First-principles data

Compound, Space group, Method, Density [g/cm3], Energy above the convex hull of competing phases [meV per atom], Cohesive energy of the solid [eV atom⁻¹], DOS at E_F [per eV per atom]
Pt2Cd3, P-3m1, r²SCAN+rVV10, 12.39, 54, 3.56, 0.35